| compound | symmetry | method | result |
|---|---|---|---|
| C10H6Cl2O2 | P212121 | r2SCAN+rVV10 | energy of formation -0.23 eV/atom |
| La₄Rh₃ | R-3m, No. 166 | r2SCAN | reflectance (450 nm) 49 %; reflectance (550 nm) 48 %; reflectance (633 nm) 50 %; reflectance (650 nm) 50 % |
| C7H7NO5S | P-1 | r2SCAN+rVV10 | nearest neighbours (C–H) 1.08 Å; nearest neighbours (O–N) 1.22 Å; nearest neighbours (C–C) 1.38 Å; nearest neighbours (C–O) 1.40 Å; nearest neighbours (O–S) 1.43 Å |
| Ca₂Pd₂P | C2/c, No. 15 | r2SCAN | unscreened plasma energy of free electrons 1.75 eV; least unscreened plasma energy over polarisations 1.26 eV; lowest plasmon 11.55 eV; sunlight absorbed by an opaque piece 52 %; daylight through a 10 nm film 33 %; width of hyperbolic range 0.00 eV |
| Sr₃US₇ | Imm2, No. 44 | r2SCAN+rVV10 shifted to the HSE06 gap | refractive index at 589 nm (along a) 2.39; refractive index at 589 nm (along b) 2.37; refractive index at 589 nm (along c) 2.25 |
| Sr₂C₂At | C2/c, No. 15 | r2SCAN+rVV10 | volume 26.5 Å³/atom |
| C₁₄H₂₆MgO₂₀S₂ | P-1, No. 2 | r2SCAN+rVV10 shifted to the HSE06 gap | refractive index at 589 nm (at 4° from b) 1.50; refractive index at 589 nm (at 18° from a) 1.75; refractive index at 589 nm (at 23° from c) 1.80 |
| SrZnAsCl | R-3m, No. 166 | r2SCAN+rVV10 | field gradient Vzz (Cl) -0.74 ×10²¹ V/m²; field gradient's asymmetry (Cl) 0.00; quadrupole coupling size (Cl) 1.47 MHz; highest NQR line (Cl) 0.734 MHz |
| Y₂Pd₅Cu | Pbam, No. 55 | r2SCAN | colour CIELAB (L*) 78; colour CIELAB (a*) 0.00; colour CIELAB (b*) -3; colour CIELAB (C*) 3 |
| Ba₂Ag₂Se₃ | C2/m, No. 12 | r2SCAN+rVV10 | bulk over shear modulus 2.26; longitudinal sound speed 3.47 km/s; transverse sound speed 1.83 km/s; mean sound speed 2.05 km/s; Debye temperature 201 K; minimum lattice thermal conductivity 0.43 W/(m K) |
| MgAl₂Te₃Se | P1, No. 1 | HSE06 | calculated least direct gap 2.97 eV; calculated band gap with spin-orbit coupling 2.72 eV; calculated least direct gap with spin-orbit coupling 2.72 eV |
| MgCo₄Ga₃ | R-3m, No. 166 | r2SCAN | net moment 0.00 μB/atom |
| Y₂Ni₃PtGa₂ | P3m1, No. 156 | r2SCAN | bulk modulus 103 GPa |
| Pd₂Te | I4/mmm, No. 139 | r2SCAN | absorption of a small sphere in water (400 to 700 nm) 21 μm²/μm³; absorption of a small sphere in water (700 to 1350 nm) 7.3 μm²/μm³ |
| MgSn₂Sb₂ | Cmc2₁, No. 36 | r2SCAN+rVV10 | states at the Fermi level per eV per atom of its element (Sn 5s) 0.055; states at the Fermi level per eV per atom of its element (Sn 5p) 0.21; states at the Fermi level per eV per atom of its element (Sb 5s) 0.039; states at the Fermi level per eV per atom of its element (Sb 5p) 0.17 |
| Rb₂AuGaH₆ | Cm, No. 8 | r2SCAN+SOC | valence spin splitting 19 meV; conduction spin splitting 170 meV |
| Mg₃AuIn | Pm-3m, No. 221 | r2SCAN | states at Fermi level with spin-orbit coupling 0.28 per eV per atom |
| HgIr₂S₄ | Fd-3m, No. 227 | r2SCAN | volume 19.2 Å³/atom |
| Bi2NiO6 | Pnnm | r2SCAN+U shifted to the HSE06 gap | refractive index at 589 nm (along a) 2.63; refractive index at 589 nm (along b) 2.89; refractive index at 589 nm (along c) 2.73 |
| Mg₂RhPd | P4/mmm, No. 123 | r2SCAN | mean Bader charge (Mg) 1.58 e; mean Bader charge (Rh) -1.70 e; mean Bader charge (Pd) -1.47 e |
| Ba₅AuN | C2/c, No. 15 | r2SCAN | field gradient Vzz (N) -0.28 ×10²¹ V/m²; field gradient's asymmetry (N) 0.96; quadrupole coupling size (N) 0.136 MHz; highest NQR line (N) 0.135 MHz |
| Sr₂Pd₂Bi | C2/c, No. 15 | r2SCAN+rVV10 | reflectance (450 nm) 41 %; reflectance (550 nm) 44 %; reflectance (633 nm) 45 %; reflectance (650 nm) 45 % |
| ScMg4Pt5 | P4/mmm | r2SCAN | unscreened plasma energy of free electrons 6.26 eV; least unscreened plasma energy over polarisations 4.93 eV; lowest plasmon 14.43 eV; plasmonic quality −ε1/ε2 at 633 nm 0.79; sunlight absorbed by an opaque piece 29 %; daylight through a 10 nm film 30 % |
| CaNiAl₄ | Pmma, No. 51 | r2SCAN | resistivity times mean free path along worst axis 30.6 ×10⁻¹⁶ Ω m² |
| NiPtBi₆ | C2/m, No. 12 | r2SCAN+rVV10 | electrons per atom (filled shells, Ni 3d) 8.9; band centre from the Fermi level (filled shells, Ni 3d) -2.16 eV; electrons per atom (filled shells, Pt 5d) 9.0; band centre from the Fermi level (filled shells, Pt 5d) -3.78 eV; electrons per atom (filled shells, Bi 6s) 1.9; band centre from the Fermi level (filled shells, Bi 6s) -11.12 eV |
| Sc₈AsP₃Te₃ | R-3m, No. 166 | r2SCAN | permittivity at 633 nm (ε1) 6.3; permittivity at 633 nm (ε2) 7.7 |
| ordered La₂Mg₀.₅Zn₀.₅ | P4/mmm, No. 123 | r2SCAN | quadrupole coupling size (Zn) 4.99 MHz; highest NQR line (Zn) 1.50 MHz |
| Ba₄MnSn₃O₁₂ | Im-3m, No. 229 | r2SCAN+U | volume 13.6 Å³/atom |
| Na₃EuI₆ | C2, No. 5 | r2SCAN+rVV10 | net moment 0.00 μB/atom |
| BaZn2Ga6 | P4/mmm | r2SCAN | unscreened plasma energy of free electrons 7.14 eV; least unscreened plasma energy over polarisations 3.30 eV; lowest plasmon 12.24 eV; plasmonic quality −ε1/ε2 at 633 nm 0.33; sunlight absorbed by an opaque piece 24 %; daylight through a 10 nm film 13 % |
| PbGa₂I₂Br₂ | C2/m, No. 12 | r2SCAN | r2SCAN gap without the coupling 2.46 eV |
| Cs₂Ac₂PaS₆ | C2/m, No. 12 | r2SCAN+rVV10 | hole mass (along a) 45 m_e |